DFT results

Pd2Ni2GeSi (P4mm), Si_Pd (q = 0) (next to 4 Ge, 4 Ni, 4 Pd and 1 Si), 24-atom cell by mBEEF => mean density of states in a window of roughly ±0.4 eV centred on EF 0.338 states/eV per atom